DFT results

CaZn₅ in P6/mmm; isotropic Eliashberg theory in r2SCAN; superconducting critical temperature T_c from the isotropic Eliashberg equations: 0.5 K
Zr₃TiN₄ in R3̄m; isotropic Eliashberg theory in r2SCAN; superconducting critical temperature T_c from the isotropic Eliashberg equations: 13.2 K